formula	symmetry	system	functional	remark	calculated widest gap near the Fermi level [eV]	calculated gap between filled and empty levels [eV]	net spin moment of the cell [μB]	largest spin moment on one atom [μB]
caesium lead iodide	Cmcm, orthorhombic	neutral Pb vacancy defect, calculated in a cell of 30 atoms	HSE06	doubtful: the moment doesn't fit the electron count, so bands are partly filled on this k-mesh	2.541	0.000	1.001	0.296